Q: What does GGA-PBEsol give for ScTi in #164 (superlattice period 2 + 2)?
A: The density is 3.885 g/cm³, the mean distance to the nearest neighbour is 2.892 Å, the lattice constant a is 3.073 Å, the lattice constant c is 9.703 Å, the mean distance from Ti to its 12 nearest neighbours is 2.983 Å and the mean distance from Sc to its 12 nearest neighbours is 3.098 Å.